rhombohedral CoFe [No. 166], with the lattice vectors of PtFe / DFT-PBEsol / mean nearest-neighbour distance 2.660 Å / ⟨d_NN⟩ (Co site, 12-fold coordination) 2.674 Å